Compound  Symmetry  Case  Functional  Result
cubic palladium selenide (PdSe<sub>2</sub>)  Pa-3, #205  In atom occupying a Pd lattice site, 1 in 8  PET-OMat-S (machine-learned potential)  substitution energy 0.3 eV
tetragonal intermetallic V<sub>2</sub>CoRu  P4/mmm, #123  -  HSE06  density of states within about 0.4 eV of the Fermi level 0.477 states/eV per atom; spin polarisation near the Fermi level 71.12 %; largest spin moment on one atom 1.801 μB
PtPd6Ag  Fm-3m  -  r2SCAN  lattice constant a 7.863 Å
chalcopyrite ZnSiP<sub>2</sub>  -  -  LDA  volume 18 Å³/atom
La6AgGa  I4/mmm  -  PBEsol  elastic constant C33 38.75 GPa; elastic constant C44 32.47 GPa; Poisson's ratio (Hill average) 0.280; longitudinal speed of sound in a polycrystal 2.958 km/s; transverse speed of sound in a polycrystal 1.637 km/s; elastic Debye temperature 175.1 K
tetragonal zirconium zinc selenide (Zr<sub>3</sub>Zn<sub>4</sub>Se)  I4/mcm, #140  S atom occupying a Se lattice site, 1 in 4  PBEsol  density of states within about 0.4 eV of the Fermi level 0.489 states/eV per atom
LaRuSi2  P21/m  (010) surface, 10.2 Å film  rev-vdW-DF2  work function 3.8 eV
hexagonal Ti<sub>4</sub>SiC<sub>2</sub>Sb  P-6m2, #187  neutral antisite Si on the C sublattice, 32-atom cell  LAK  density of states within about 0.4 eV of the Fermi level 0.466 states/eV per atom
HfRuSb  F-43m  -  TM  density of states within about 0.2 eV of the Fermi level 1.232 states/eV per atom; mean Fermi velocity 2.943 10⁵ m/s
cubic Ba<sub>4</sub>Cu<sub>3</sub>O<sub>6</sub>Se  Im-3m, #229  neutral Ar interstitial, 28-atom cell  HSE06  density of states within about 0.4 eV of the Fermi level 0.108 states/eV per atom
tetragonal NaAg<sub>2</sub>PS<sub>4</sub>  I-42m, #121  neutral antisite Ag on the P sublattice, 32-atom cell, from the pure elements  PBEsol  defect formation energy 4.3 eV
Au2Zn3  P-3m1  -  r2SCAN  density of states within about 0.2 eV of the Fermi level 0.295 states/eV per atom